Computed values

We ran HSE06 ΔSCF on a Ge atom (bonded to 3 Si at 2.38 to 2.48 Å; 0.0 Å from the defect's centre; 0.4 Å into the Si0.75Ge0.25 from the interface) at a Ge dangling bond (backed by three Si) (charge -1; 0.4 Å into the Si0.75Ge0.25 from the interface) in a stack of relaxed Si$_{0.75}$Ge$_{0.25}$(001) capped with SiO$_2$ (remark: atoms' shifts narrowly missed their lab check; one small model of the interface; the alloy is an ordered stand-in) and found that its Ge 2p binding energy minus its average over interior sites of the Si$_{0.75}$Ge$_{0.25}$ without the defect is -1.32 eV. We ran r2SCAN meta-GGA on a freestanding [100]-oriented nanowire, 1.02 nm in diameter, of Nb$_3$Al in Pm$\bar{3}$n, No. 223 (24-atom Al$_6$Nb$_{18}$ repeat unit) (remark: this method missed its lab check on elements' work functions; magnetic here, unlike the bulk, perhaps spuriously) and found that its work function is 3.97 eV. When gaseous CF3OH (name: trifluoromethanol) is calculated with G0W0@ωB97X-D3(BJ)//ωB97X-D3(BJ), the binding energy of occupied level 1 counted down from the HOMO, degenerate levels counted once is 13.9 eV, the binding energy of occupied level 2 counted down from the HOMO, degenerate levels counted once is 15.4 eV, the binding energy of occupied level 3 counted down from the HOMO, degenerate levels counted once is 15.7 eV, the binding energy of occupied level 4 counted down from the HOMO, degenerate levels counted once is 16.4 eV, the binding energy of occupied level 5 counted down from the HOMO, degenerate levels counted once is 17.3 eV and the binding energy of occupied level 6 counted down from the HOMO, degenerate levels counted once is 17.8 eV. We ran r2SCAN on HSE06 geometries on the H-P pair (H$_{i}$–P$_{Si}$) in HfSiO$_4$ in I4$_1$/amd, No. 141 (charge -1, spin 1/2, about C1 symmetry, nucleus: O with 1 P at 1.73 Å and 2 Hf at 2.09 to 2.12 Å, 1.73 Å from the atom with the most spin) (remark: this charge is never the stable one; in a test radical the isotropic part was over 25% off the all-electron value) and found that its ¹⁷O isotropic hyperfine coupling constant is -76.8 MHz and its ¹⁷O anisotropic HFCC A$_{aniso}$ (A∥ = A$_{iso}$ + 2A_aniso) is -12.9 MHz. We ran r2SCAN+rVV10//rev-vdW-DF2 on the reaction HCl* → Cl* + H* on Si-terminated CoSi2(111) precovered with 5.4 N per nm² (1.12 nm² cell) (remark: the same calculation in rev-vdW-DF2 missed its lab check on clean surfaces' barriers; the surface itself rearranges; the layer rearranges into a lower form than its reference; an adsorbed state may be short-lived; only a state on top of the layer, and a chemisorbed one may have been missed; counts from the reactant's rearranged layer; may include a further rebuilding of the surface; the layer is metastable) and found that its forward activation barrier from the adsorbed reactant is 0.17 eV. We ran PW6B95-D3(BJ)//ωB97X-D3(BJ) on the prereaction complex for the insertion SiH$_2$Cl$_2$(g) + GeH$_2$(g) → GeH$_2$ClSiH$_2$Cl(g) (spin singlet) (remark: not checked against measurements) and found that its ΔH(298 K) relative to separated reactants is -39.2 kJ mol⁻¹. We ran r2SCAN on HSE06 geometries on the Ga-B pair (Ga$_{As}$–B$_{Ga}$) in zinc-blende GaAs (charge +1, spin 1/2, about Cs symmetry, nucleus: B with 1 Ga at 2.09 Å and 3 As at 2.14 to 2.16 Å, part of the defect, 2.09 Å from the atom with the most spin) (remark: probably depends on the cell's size) and found that its C$_Q$(¹¹B) is -1.00 MHz and its atomic spin population (Voronoi partitioning) is -0.006 electrons. We ran RPBE on lattice diffusion of Ru in Cu (remark: the same calculation in r2SCAN missed its lab check) and found that its activation enthalpy of diffusion, including any defect formation enthalpy is 2.20 eV. When Ti at the Zr position (Ti$_{Zr}$) in m-ZrO$_2$ (total magnetic moment 0 μB for q = 0 and 1 μB for q = -1) is calculated with HISS (remark: the host also self-traps holes; such values missed their lab check), the FWHM at 0 K of the luminescence from hole capture by a centre of charge -1 is 0.60 eV. When the reactant complex of the gas-phase ligand exchange MoO2I2 + Al(N(CH3)2)3 → MoO2(N(CH3)2)I + Al(N(CH3)2)2I (spin singlet) is calculated with ωB97X-D3(BJ), the r_Al–I (bond formed during the reaction) is 4.90 angstrom and the MBO of the Al–I bond that forms in the reaction is 0.00. When a Ga atom (bonded to 4 O; 3.73 Å from the defect) at an O vacancy (charge 0; the missing O was bonded to 2 Ga and 1 Zn; nearest metals Ga at 1.4 Å, Ga at 1.6 Å, Zn at 2.4 Å, Ga at 3.1 Å and Ga at 3.3 Å) in a-GaZnO (Ga:Zn = 2:1) is calculated with r2SCAN meta-GGA (remark: such values missed their lab check; a learned potential made the glass), the ⁷¹Ga QCC (C_Q) is 21.8 MHz and the η$_Q$ is 0.83. We ran PBEsol on r2SCAN geometries on Ca at the Al position (Ca$_{Al}$) in CuAl$_2$ in I4/mcm, No. 140 (chemical-potential range limited by precipitation of the pure elements or by vacancies forming spontaneously, without other compounds as competing phases) (remark: not checked against measurements) and found that its dissolution energy of Ca from bulk Ca (Cu-rich) is -0.03 eV and its dissolution energy of Ca from bulk Ca (Al-rich) is 0.24 eV. When the Mg-Cu pair (Mg$_{Zn}$–Cu$_{Zn}$) in B4 ZnO (charge +1, spin 1, about C1 symmetry, nucleus: Zn with 4 O at 1.95 to 2.04 Å, 3.29 Å from the atom with the most spin) is calculated with PBEsol on HSE06 geometries, the quadrupole coupling constant of ⁶⁷Zn is 9.19 MHz and the atomic spin population (Voronoi partitioning) is 0.009 electrons. When gaseous Ti(CH2tBu)Cl3⁻ (doublet, anion of: trichloro(neopentyl)titanium) is calculated with ωB97X-D3(BJ), the charge on the Ti atom from Hirshfeld population analysis (HPA) is 0.29 e, the Hirshfeld charge on the neopentyl ligand is -0.32 e, the algebraically smallest Hirshfeld charge of an individual chlorine atom is -0.34 e, the most positive Hirshfeld charge on a single Cl atom is -0.30 e, the spin population (Hirshfeld) of the titanium atom is 0.91 and the Hirshfeld spin population on the neopentyl ligand is 0.02. We ran LAK on r2SCAN geometries on an O atom (bonded to 4 In; 2.91 Å from the defect) at an O vacancy (charge 0; the missing O was bonded to 3 In and 1 Ga; nearest metals In at 1.5 Å, In at 2.4 Å, Ga at 2.5 Å, In at 2.6 Å and In at 2.8 Å) in amorphous In-Ga oxide (In:Ga = 3:1) (remark: such values missed their lab check; a learned potential made the glass; it may ionize in a larger cell; includes a lasting rearrangement of the glass) and found that its ¹⁷O NMR quadrupolar coupling parameter C_Q is -3.60 MHz. When the reaction HF(g) → F(surface) + 1/2 H2(g) on ZrN(100) + 7.2 F/nm² (adsorbed on the bare surface) (in-plane supercell area: 0.84 nm2) is calculated with RPBE//r2SCAN+rVV10 (remark: not checked against measurements), the avg. reaction energy, zero to current coverage is -1.74 eV. We ran r2SCAN meta-GGA on Mg substituted on the Co sublattice at the Si-terminated CoSi$_2$(111) ‖ Ta-terminated WC-type TaN(0001) coincidence interface (interfacial solute density of one atom per 0.86 nm², 7:12 surface cells in coincidence at 10.9°, TaN side strained by -2.2% and -2.2%) (remark: not checked against measurements; an idealized interface, with no sites tried inside the TaN) and found that its segregation energy from its most stable form, off the lattice sites beside an empty Co site, in bulk CoSi2 (negative if bound) (most stable site) is -1.47 eV. When MgZnO2 (Pmc21) with H on 1.56% of the O sites (6.6×10²⁰ cm⁻³) (ordered alloy, periodic array of neutral dopants, site beside 2 Mg and 2 Zn, at the undoped r2SCAN lattice, site symmetry m, no spin-orbit coupling) is calculated with LAK on r2SCAN geometries (remark: not checked against measurements; another form is close in energy, and other methods may prefer it), the ε$_F$ − ε$_c$ for rigid undoped-host bands at matched electron concentration is 0.740 eV and the N(E$_F$) of the undoped host with rigid bands filled to the same electron concentration is 1.6e+21 per eV per cm³. When an O atom (bonded to 4 Zn; 2.74 Å from the defect) at an O vacancy holding one H (charge -1; as H on metal; the missing O was bonded to 3 In and 1 Zn; nearest metals In at 2.1 Å, In at 2.1 Å, In at 2.4 Å, Zn at 2.4 Å and Zn at 3.0 Å) in amorphous-phase InGaZnO$_4$ is calculated with r2SCAN meta-GGA (remark: not checked against measurements; a learned potential made the glass; it may ionize in a larger cell; metals trap two of the electrons, and in HSE06 such forms are almost never as stable as charge +1; without the cell's charged background, about 0.2 eV higher per unit of positive charge; with the core hole its sign may differ), the initial-state oxygen 1s core-electron binding energy minus its mean value in the film without defects is 0.07 eV and the O 1s binding energy shift without final-state effects, relative to the same atom in the absence of the defect is 0.07 eV. When Hf on Al's site next to interstitial N in wurtzite AlN in P63mc (in its lowest form at each charge) is calculated with DD-r2SCAN (remark: not checked against measurements), the relaxation volume in charge state 0 is 16.9 Å^3, the biaxial strain coefficient of the formation energy, (001) plane, tensile strain positive, charge state q = 0 is -525 meV/%, the strain derivative of the defect formation energy for uniaxial stress along [100] (tensile strain positive), charge state 0, minimum over defect orientations is -193 meV/% and the highest slope of formation energy vs. tensile strain among defect orientations, uniaxial stress along [100], charge 0 is -184 meV/%. When the reaction AlCl* → Al* + Cl* on Al/Rh-terminated RhAl(110) precovered with 4.9 AlCl per nm² (periodic surface cell of 1.01 square nanometres) is calculated with rev-vdW-DF2 (remark: this method missed its lab check on clean surfaces' barriers; the barrier may be too high, as the path starts above the reactants' lowest state), the forward activation barrier from the adsorbed reactant is 1.80 eV and the transition-state energy relative to that on the clean surface, both referenced to the gas phase is 0.99 eV. When the reaction O-AlMe2* + MeOH → O-AlMe(OMe)* + CH4 (co-reactant's ligand exchange; following O-H* + AlMe3 → O-AlMe2* + CH4; the grafted Al is bonded to one O and one OH of the surface) on α-cristobalite SiO2(101) with 4.9 single silanols per nm² (1.63 nm² cell) is calculated with HSE06-D3(BJ)//r2SCAN+rVV10 (remark: r2SCAN+rVV10 missed its lab check on barriers), the ΔE‡ relative to the adsorbed reactants is 0.92 eV, the ΔE$_{TS}$ (vs. separated reactants) is -0.06 eV and the activation barrier for the reverse reaction, starting from the adsorbed products is 1.20 eV. When a parallel-plate capacitor of wurtzite-type Al$_{0.67}$Sc$_{0.33}$N(0001) with both Pt(111) plates grounded (8 cation planes thick, ordered alloy with zigzag chains of the rarer cation, fcc Pt strained to fit the film, single domain, with 1/3 O added for each outermost cation at its top interface, polarized toward the top interface) is calculated with PBEsol on r2SCAN+rVV10 geometries (remark: not checked against measurements; an interface reacted), the through-thickness electric field in the film (positive along P, negative against it) is -3.6 MV/cm. When the reaction SiCH3* → CH3* + Si* on Si-terminated IrSi(011) (axes b < a < c) precovered with 12.7 Si per nm² (1.57 nm² cell) is calculated with harmonic transition-state theory on rev-vdW-DF2 (remark: this method missed its lab check on clean surfaces' barriers; the surface itself rearranges), the log10 of the rate constant of the forward reaction in s⁻¹ at 200 °C is -3.4, the log10 of the rate constant of the forward reaction in s⁻¹ at 300 °C is -0.5, the log10 of the rate constant of the forward reaction in s⁻¹ at 400 °C is 1.5 and the common logarithm of the rate constant of the back reaction in s⁻¹ per site, at 300 °C and unit coverages is -2.8.